DFT results

[RPBE] pseudomorphic Al overlayer on Ru(0001) at 1 ML coverage (remark: the added element's arrangement is assumed): work function = 4.27 eV
[r2SCAN+rVV10] S-modified Cu(100) (adatom coverage 0.25 ML) (remark: the added element's arrangement is assumed): work function = 5.30 eV